We ran r2SCAN with semicore states on an O atom (bonded to 1 In, 2 Ga and 1 Zn at 1.89 to 2.26 Å) in amorphous InGaZnO4 of low density (4.75 g/cm³) (defect-free, quenched sample 1) (remark: such values missed their lab check; a learned potential made the glass) and found that its oxygen-17 quadrupolar coupling C_Q is -1.82 MHz.

When an O atom (bonded to 3 In and 1 Zn; 3.72 Å from the defect) at interstitial H (charge +1; as a hydroxyl; nearest metals Ga at 2.4 Å, In at 2.6 Å, In at 2.9 Å, In at 3.1 Å and In at 3.3 Å) in a-In–Ga–Zn–O with cation ratio In:Ga:Zn = 10:1:1 is calculated with LAK on r2SCAN geometries (remark: such values missed their lab check; a learned potential made the glass; includes a lasting rearrangement of the glass), the oxygen-17 quadrupolar coupling C_Q is 1.45 MHz.

We ran r2SCAN with semicore states on an O atom (bonded to 3 In and 1 Zn at 1.94 to 2.19 Å) in amorphous ternary oxide containing indium and zinc in a mole ratio of 1 to 1 (quenched structure 3, no defects) (remark: such values missed their lab check; a learned potential made the glass) and found that its oxygen-17 quadrupolar coupling C_Q is 2.25 MHz.

We ran r2SCAN on an O atom (bonded to 2 In and 1 Zn; 3.19 Å from the defect) at interstitial H (charge -1; as a hydroxyl; nearest metals Zn at 2.6 Å, In at 2.7 Å, In at 2.7 Å, In at 2.8 Å and Zn at 3.0 Å) in amorphous In-Ga-Zn oxide (In:Ga:Zn = 2:1:2) (remark: such values missed their lab check; a learned potential made the glass; metals trap two of the electrons, and in HSE06 such forms are almost never as stable as charge +1; includes a lasting rearrangement of the glass; the sign means little, as η is near 1) and found that its oxygen-17 quadrupolar coupling C_Q is -5.25 MHz and its quadrupolar asymmetry parameter η<sub>Q</sub> is 0.97.

When an O atom (bonded to 4 In; 3.58 Å from the defect) at an O vacancy (charge +2; the missing O was bonded to 4 In; nearest metals In at 2.0 Å, In at 2.4 Å, In at 2.5 Å, In at 2.7 Å and In at 3.2 Å) in amorphous In2O3 is calculated with HSE06 on r2SCAN geometries (remark: such values missed their lab check; a learned potential made the glass; includes a lasting rearrangement of the glass; the sign means little, as η is near 1), the oxygen-17 quadrupolar coupling C_Q is -2.56 MHz.

We ran LAK on r2SCAN geometries on an O atom (bonded to 4 In and 1 Ga at 2.19 to 2.36 Å) in amorphous ternary oxide containing indium and gallium in a mole ratio of 1 to 1 (quenched structure 3, no defects) (remark: such values missed their lab check; a learned potential made the glass) and found that its oxygen-17 quadrupolar coupling C_Q is -1.75 MHz.

When an O atom (bonded to 3 In; 3.68 Å from the defect) at an O vacancy (charge +2; the missing O was bonded to 2 In and 1 Ga; nearest metals Ga at 1.9 Å, In at 2.2 Å, In at 2.2 Å, In at 3.4 Å and In at 3.8 Å) in a-In–Ga–Zn–O with cation ratio In:Ga:Zn = 3:1:1 is calculated with LAK on r2SCAN geometries (remark: such values missed their lab check; a learned potential made the glass; includes a lasting rearrangement of the glass), the oxygen-17 quadrupolar coupling C_Q is 3.87 MHz.

When an O atom (bonded to 2 In, 1 Ga and 1 Zn; 3.71 Å from the defect) at interstitial H (charge -1; as H on metal; nearest metals In at 1.9 Å, In at 1.9 Å, In at 2.9 Å, Zn at 3.3 Å and Ga at 3.4 Å) in a-In–Ga–Zn–O with cation ratio In:Ga:Zn = 2:1:1 is calculated with r2SCAN (remark: such values missed their lab check; a learned potential made the glass; usually not the lowest form at this charge), the oxygen-17 quadrupolar coupling C_Q is 3.10 MHz and the quadrupolar asymmetry parameter η<sub>Q</sub> is 0.07.

When an O atom (bonded to 2 In and 2 Zn at 2.01 to 2.25 Å) in a-In–Ga–Zn–O with cation ratio In:Ga:Zn = 1:3:6 (quenched structure 4, no defects) is calculated with r2SCAN with semicore states (remark: such values missed their lab check; a learned potential made the glass), the oxygen-17 quadrupolar coupling C_Q is -1.47 MHz.

We ran r2SCAN on an O atom (of a hydroxyl; neighbours Ga at 1.96 Å (which has 5 O), In at 2.15 Å (6 O); H at 0.995 Å; 1.0 Å from the defect) at interstitial H (charge +1; as a hydroxyl; nearest metals Ga at 2.4 Å, Ga at 2.5 Å, In at 2.5 Å, Ga at 2.8 Å and Ga at 2.9 Å) in amorphous ternary oxide containing indium and gallium in a mole ratio of 1 to 5 (remark: such values missed their lab check; a learned potential made the glass) and found that its oxygen-17 quadrupolar coupling C_Q is 5.35 MHz and its quadrupolar asymmetry parameter η<sub>Q</sub> is 0.73.

We ran LAK on r2SCAN geometries on an O atom (bonded to 1 In and 2 Ga; 3.22 Å from the defect) at an O vacancy holding one H (charge -1; as H on metal; the missing O was bonded to 3 In and 1 Ga; nearest metals Ga at 1.6 Å, In at 2.3 Å, In at 2.6 Å, In at 3.0 Å and In at 3.6 Å) in amorphous ternary oxide containing indium and gallium in a mole ratio of 3 to 1 (remark: such values missed their lab check; a learned potential made the glass; it may ionize in a larger cell; metals trap two of the electrons, and in HSE06 such forms are almost never as stable as charge +1) and found that its oxygen-17 quadrupolar coupling C_Q is 5.38 MHz.

When an O atom (bonded to 2 Ga and 1 Zn; 3.17 Å from the defect) at interstitial H (charge +1; as a hydroxyl; nearest metals Zn at 2.2 Å, Zn at 2.4 Å, Zn at 2.5 Å, Ga at 2.7 Å and Zn at 2.9 Å) in amorphous ternary oxide containing gallium and zinc in a mole ratio of 2 to 1 is calculated with LAK on r2SCAN geometries (remark: such values missed their lab check; a learned potential made the glass), the oxygen-17 quadrupolar coupling C_Q is 5.40 MHz.

We ran LAK on r2SCAN geometries on an O atom (bonded to 2 In, 1 Ga and 1 Zn at 1.93 to 2.20 Å) in amorphous In-Ga-Zn oxide (In:Ga:Zn = 3:1:2) (defect-free, quenched sample 7) (remark: such values missed their lab check; a learned potential made the glass) and found that its oxygen-17 quadrupolar coupling C_Q is 1.01 MHz.

When an O atom (bonded to 1 In and 2 Ga at 1.85 to 2.08 Å) in amorphous ternary oxide containing indium and gallium in a mole ratio of 1 to 2 (quenched structure 2, no defects) is calculated with HSE06 on r2SCAN geometries (remark: such values missed their lab check; a learned potential made the glass), the oxygen-17 quadrupolar coupling C_Q is 5.44 MHz.